gas-phase ligand exchange Ti(N(CH3)2)2Cl2 + BH3 → TiH(N(CH3)2)2Cl + BH2Cl / ωB97M-V//ωB97X-D3(BJ) (remark: not checked against measurements) / enthalpy change of the reaction at 298 K: 87.3 kJ/mol / reaction Gibbs energy ΔrG at 100 °C and 1 bar: 81.1 kJ/mol / reaction Gibbs energy ΔrG at 200 °C and 1 bar: 79.2 kJ/mol / reaction Gibbs energy ΔrG at 300 °C and 1 bar: 77.3 kJ/mol / reaction Gibbs energy ΔrG at 400 °C and 1 bar: 75.4 kJ/mol
cubic aluminum arsenide, hydrogen at an interstitial site neighboring a carbon dopant on an arsenic site, charge -2, C2v symmetry, local vibrational mode: the 2nd highest of 14 / r2SCAN / harmonic vibrational frequency: 1237 cm^-1 / harmonic frequency calculated in the 64-atom host supercell with one k-point: 1233 cm^-1 / ω_harm (defect H → D): 895 cm^-1 / harmonic wavenumber ν̃ with the defect's carbon-12 atom replaced by carbon-13: 1235 cm^-1